Simulation summary

## Al(CH3)2Cl* → Al(CH3)Cl* + CH3* on Al-terminated Al3Ti(110) with 8.6 CH3 nm⁻² preadsorbed, cell cross-section 1.4 nm^2
optB88-vdW//rev-vdW-DF2 results
remark: the same calculation in rev-vdW-DF2 missed its lab check on clean surfaces' barriers; the layer has a lower arrangement that the search missed; the surface itself rearranges; the layer rearranges into a lower form than its reference; the layer is metastable; no saddle, as the path falls straight to the products; a reactant or product has no intact minimum
barrier along the proposed path, relative to the gas-phase reactant: 0.90 eV

## reaction Al(C2H5)2(Cp)* → Al(C2H5)(Cp)* + C2H5* on Al-terminated Ni2Al3(10-11)
r²SCAN+rVV10//rev-vdW-DF2 results
remark: the same calculation in rev-vdW-DF2 missed its lab check; no saddle was found on the path
barrier along the proposed path, relative to the gas-phase reactant: -1.93 eV

## reaction Al(CH3CH(CH2)CH3)3* → Al(CH3CH(CH2)CH3)2* + CH3CH(CH2)CH3* on Al-terminated D023-ZrAl3(110)
RPBE//rev-vdW-DF2 results
remark: no saddle, as the path falls straight to the products; a reactant or product has no intact minimum
barrier along the proposed path, relative to the gas-phase reactant: 0.27 eV

## splitting of adsorbed SiFI3 into adsorbed SiFI2 and one iodine adatom on the silicon-terminated (210) face of HfSi (axis lengths b < c < a)
rev-vdW-DF2 results
remark: this method missed its lab check; it probably has a faster way to split; no saddle, as the path falls straight to the products
barrier along the proposed path, relative to the gas-phase reactant: -2.70 eV